Crystal & Symmetry & Case & Functional & Remark & Result \\
\hline
diamond cubic Si & Fd-3m & Se on Si's site next to Te on Si's site, charge +1, spin 1/2, about C3v symmetry, nucleus: Si with 3 Si at 2.33 to 2.34 Å and 1 Se at 2.41 Å, with the most spin, mean of 3 alike & PBEsol on HSE06 geometries & probably depends on the cell's size; sensitive to the k-mesh & net spin on the atom (in its Voronoi cell) 0.074 electrons \\
zirconium orthosilicate & No. 141 & fluorine substitutional on oxygen adjacent to a fluorine substitutional on oxygen (F_{O}–F_{O}), charge +1, spin 1/2, about C2 symmetry, nucleus: F with 1 Si at 1.66 Å and 2 Zr at 2.32 to 2.51 Å, part of the defect, 2.32 Å from the atom with the most spin, mean of 2 alike & r2SCAN on HSE06 geometries & this charge is never the stable one & net spin on the atom (in its Voronoi cell) 0.038 electrons \\
zinc-blende gallium(III) phosphide & No. 216 & oxygen substitutional on phosphorus adjacent to a magnesium substitutional on gallium (O_{P}–Mg_{Ga}), charge -1, spin 1/2, about Cs symmetry, nucleus: Ga with 4 P at 2.36 to 2.37 Å, 3.9 Å from the atom with the most spin & r2SCAN on HSE06 geometries & - & net spin on the atom (in its Voronoi cell) 0.019 electrons \\
4H-carborundum & - & interstitial fluorine adjacent to a chlorine substitutional on carbon (F_{i}–Cl_{C}), 4H polytype, charge -1, spin 1/2, on the hexagonal site of C, about C1 symmetry, nucleus: Si with 3 C at 1.83 to 1.84 Å, 1 Cl at 2.53 Å and 2 Si at 2.64 Å, with the most spin & DD-PBE0 on HSE06 geometries & - & net spin on the atom (in its Voronoi cell) 0.296 electrons \\
diamond-cubic germanium & - & silicon on a lattice site adjacent to sulfur on a lattice site (Si_{Ge}–S_{Ge}), at the measured lattice, charge +1, spin 1/2, about Cs symmetry, nucleus: Ge with 4 Ge at 2.42 to 2.44 Å, 2.42 Å from the atom with the most spin & HSE06 & - & net spin on the atom (in its Voronoi cell) 0.040 electrons; net p spin on the atom (in its PAW sphere) 0.008 electrons; net d spin on the atom (in its PAW sphere) 0.005 electrons \\
wurtzite gallium(III) nitride & - & niobium substitutional on gallium (Nb_{Ga}), charge 0, spin 1, about C3v symmetry, nucleus: Nb with 4 N at 2.06 to 2.16 Å, part of the defect and with the most spin & DD-PBE0 on HSE06 geometries & - & net spin on the atom (in its Voronoi cell) 1.488 electrons \\
ZB gallium(III) arsenide & - & platinum substitutional on gallium (Pt_{Ga}), charge 0, spin 3/2, about Td symmetry, nucleus: Ga with 4 As at 2.45 Å, 6.94 Å from the atom with the most spin, mean of 12 alike & PBEsol on HSE06 geometries & the ground state is unsure & net spin on the atom (in its Voronoi cell) 0.001 electrons \\
HfSiO4 & I41/amd & La on Hf's site next to P on Si's site, charge +1, spin 1/2, about C2v symmetry, nucleus: La with 8 O at 2.29 to 2.49 Å, part of the defect, 2.43 Å from the atom with the most spin & r2SCAN on HSE06 geometries & not a gapped ground state in this method & net spin on the atom (in its Voronoi cell) 0.022 electrons \\
monoclinic hafnium dioxide & - & lutetium substitutional on hafnium adjacent to a carbon substitutional on oxygen (Lu_{Hf}–C_{O}), charge 0, spin 1/2, on the O site with 3 Hf at a mean 2.08 Å, about C1 symmetry, nucleus: Lu with 6 O at 2.15 to 2.33 Å, part of the defect, 2.86 Å from the atom with the most spin & DD-PBE0 on HSE06 geometries & - & net spin on the atom (in its Voronoi cell) 0.001 electrons \\
zinc-blende InP & F-43m & Mg on In's site next to a vacancy of P, charge +1, spin 1/2, about C3v symmetry, nucleus: P with 4 In at 2.52 to 2.59 Å, 2.52 Å from the atom with the most spin, mean of 3 alike & HSE06 & this charge is never the stable one & net spin on the atom (in its Voronoi cell) 0.028 electrons; net s spin on the atom (in its PAW sphere) 0.001 electrons; net p spin on the atom (in its PAW sphere) 0.013 electrons; net d spin on the atom (in its PAW sphere) 0.001 electrons \\
sinoite (disilicon dinitride oxide) & - & bismuth substitutional on silicon (Bi_{Si}), charge -2, spin 1/2, about C1 symmetry, nucleus: N with 2 Si at 1.64 Å, 2.65 Å from the atom with the most spin & r2SCAN on HSE06 geometries & this charge is never the stable one & net spin on the atom (in its Voronoi cell) 0.120 electrons \\
rutile TiO2 & P42/mnm & Mo on Ti's site, charge +1, spin 1/2, about Cs symmetry, nucleus: Ti with 6 O at 1.94 to 2.01 Å, 3.6 Å from the atom with the most spin, mean of 2 alike & HSE06 & its structure isn't quite that of the measured centre & net spin on the atom (in its Voronoi cell) 0.012 electrons; net s spin on the atom (in its PAW sphere) 0.001 electrons; net p spin on the atom (in its PAW sphere) 0.001 electrons; net d spin on the atom (in its PAW sphere) 0.011 electrons \\
cubic diamond (carbon) & - & Mn at a substitutional site, charge +1, spin 1, about C3v symmetry, nucleus: Mn with 12 C at 1.77 to 2.56 Å, part of the defect and with the most spin & HSE06 & - & net spin on the atom (in its Voronoi cell) 2.262 electrons; net s spin on the atom (in its PAW sphere) 0.019 electrons; net p spin on the atom (in its PAW sphere) -0.033 electrons; net d spin on the atom (in its PAW sphere) 2.242 electrons \\
B4 zinc(II) oxide & - & sodium substitutional on zinc adjacent to a copper substitutional on zinc (Na_{Zn}–Cu_{Zn}), charge -1, spin 1/2, about Cs symmetry, nucleus: Cu with 4 O at 1.86 to 2.00 Å, part of the defect and with the most spin & r2SCAN on HSE06 geometries & - & net spin on the atom (in its Voronoi cell) 0.678 electrons \\
hafnium zirconate & No. 7 & tungsten substitutional on hafnium adjacent to a fluorine substitutional on oxygen (W_{Hf}–F_{O}), polar orthorhombic phase, Hf and Zr in alternate (001) planes, charge +1, spin 1, on the O site with 2 Hf and 1 Zr at a mean 2.11 Å, about C1 symmetry, nucleus: W with 6 O at 2.02 to 2.22 Å and 1 F at 2.14 Å, part of the defect and with the most spin & PBEsol on HSE06 geometries & - & net spin on the atom (in its Voronoi cell) 1.403 electrons \\
beta-trisilicon tetranitride & - & mercury substitutional on silicon (Hg_{Si}), charge -1, spin 1/2, about Cs symmetry, nucleus: Si with 4 N at 1.66 to 1.75 Å, 4.17 Å from the atom with the most spin, mean of 2 alike & PBEsol on HSE06 geometries & - & net spin on the atom (in its Voronoi cell) 0.005 electrons \\
baddeleyite (zirconium oxide) & - & titanium substitutional on zirconium (Ti_{Zr}), charge -1, spin 1/2, about C1 symmetry, nucleus: Zr with 7 O at 2.08 to 2.27 Å, 3.45 Å from the atom with the most spin & PBEsol on HSE06 geometries & - & net spin on the atom (in its Voronoi cell) 0.011 electrons \\
beta-Ga2O3 & C2/m & N on O's site next to Zn on Ga's site, charge +3, spin 1/2, on the Ga site with 4 O at a mean 1.84 Å and the O site with 3 Ga at a mean 1.91 Å, about Cs symmetry, nucleus: Ga with 6 O at 1.86 to 2.25 Å, 2.62 Å from the atom with the most spin & HSE06 & - & net spin on the atom (in its Voronoi cell) 0.007 electrons; net s spin on the atom (in its PAW sphere) 0.002 electrons; net p spin on the atom (in its PAW sphere) 0.003 electrons; net d spin on the atom (in its PAW sphere) 0.001 electrons \\
zinc-blende SiGe & F-43m & Fe on Si's site, an ordered alloy, charge 0, spin 2, about C3v symmetry, nucleus: Si with 4 Ge at 2.38 to 2.41 Å, 3.96 Å from the atom with the most spin, mean of 6 alike & HSE06 & - & net spin on the atom (in its Voronoi cell) 0.026 electrons; net s spin on the atom (in its PAW sphere) 0.002 electrons; net p spin on the atom (in its PAW sphere) 0.008 electrons; net d spin on the atom (in its PAW sphere) 0.001 electrons \\
bixbyite indium sesquioxide & - & palladium substitutional on indium (Pd_{In}), charge 0, spin 1/2, on the In site with 6 O at a mean 2.18 Å, about Ci symmetry, nucleus: Pd with 6 O at 2.06 to 2.27 Å, part of the defect and with the most spin & DD-PBE0 on HSE06 geometries & - & net spin on the atom (in its Voronoi cell) 0.641 electrons \\
alpha-quartz silicon dioxide & - & missing oxygen atom adjacent to a sulfur substitutional on oxygen (v_{O}–S_{O}), charge -1, spin 1/2, about C1 symmetry, nucleus: Si with 4 O at 1.58 to 1.62 Å, 5.18 Å from the atom with the most spin & PBEsol on HSE06 geometries & a lower, rearranged state exists & net spin on the atom (in its Voronoi cell) 0.008 electrons \\
alpha-aluminium oxide & No. 167 & yttrium substitutional on aluminum adjacent to a carbon substitutional on oxygen (Y_{Al}–C_{O}), charge +1, spin 1/2, about C1 symmetry, nucleus: C with 1 O at 1.54 Å, 3 Al at 1.98 to 2.10 Å and 1 Y at 2.49 Å, part of the defect and with the most spin & r2SCAN on HSE06 geometries & a lower, rearranged state exists & net spin on the atom (in its Voronoi cell) 0.695 electrons \\
hexagonal La2O3 & P-3m1 & F on O's site next to Zr on La's site, charge -1, spin 1/2, on the O site with 6 La at a mean 2.73 Å, about C1 symmetry, nucleus: La with 7 O at 2.31 to 2.78 Å, 6.68 Å from the atom with the most spin & HSE06 & the cell is far too small for this state & net spin on the atom (in its Voronoi cell) 0.004 electrons; net d spin on the atom (in its PAW sphere) 0.002 electrons; net f spin on the atom (in its PAW sphere) 0.002 electrons \\
cassiterite (stannic oxide) & - & calcium substitutional on tin (Ca_{Sn}), charge -1, spin 1/2, about Cs symmetry, nucleus: Sn with 6 O at 1.96 to 2.14 Å, 2.14 Å from the atom with the most spin & HSE06 & - & net spin on the atom (in its Voronoi cell) -0.006 electrons; net s spin on the atom (in its PAW sphere) -0.003 electrons; net p spin on the atom (in its PAW sphere) -0.007 electrons; net d spin on the atom (in its PAW sphere) -0.003 electrons; net f spin on the atom (in its PAW sphere) 0.001 electrons \\